DFT results

Formula & Space group & Case & Functional & Remark & ΔE$_f$ [eV] \\
\hline
AgCd2CCl & Pm & neutral Cl interstitial, 30-atom cell, from the pure elements & DFT (PBE) & - & 1.31 \\
GeSi3O8 & Cmmm & neutral O vacancy (site 1 of 3), 24-atom cell, from the pure elements & MACE-MPA-0 (machine-learned potential) & - & 5.81 \\
Bi2Sb2SeSTe4 & - & neutral Te vacancy (site 4 of 4) in a sheet, 20-atom cell, from the pure elements & AM05 & doubtful: it includes the strain energy of another functional's geometry & 1.34 \\
TiSnSe4 & P3m1 & neutral Se vacancy (site 3 of 4), 24-atom cell, from the pure elements & MACE-MPA-0 (machine-learned potential) & doubtful: it includes the strain energy of another functional's geometry & 1.11 \\